Calculated properties

Calculations on the (201) GeTe surface in P213, cubic with r2SCAN yield a surface energy of 0.26 J/m2.